Computed values

Task: estimate the HSE06+SOC result for the In₀.₅₆₂₅Al₀.₀₆₂₅Ga₀.₃₇₅As–In₀.₄₃₇₅Al₀.₅₆₂₅As₀.₁₈₇₅P₀.₈₁₂₅ heterointerface, pseudomorphic on InP(001).
Answer: conduction-band offset (In₀.₄₃₇₅Al₀.₅₆₂₅As₀.₁₈₇₅P₀.₈₁₂₅ minus In₀.₅₆₂₅Al₀.₀₆₂₅Ga₀.₃₇₅As) 0.601 eV, valence-band offset (In₀.₅₆₂₅Al₀.₀₆₂₅Ga₀.₃₇₅As minus In₀.₄₃₇₅Al₀.₅₆₂₅As₀.₁₈₇₅P₀.₈₁₂₅) 0.455 eV, computed band gap of In₀.₅₆₂₅Al₀.₀₆₂₅Ga₀.₃₇₅As 0.691 eV and computed band gap of In₀.₄₃₇₅Al₀.₅₆₂₅As₀.₁₈₇₅P₀.₈₁₂₅ 1.75 eV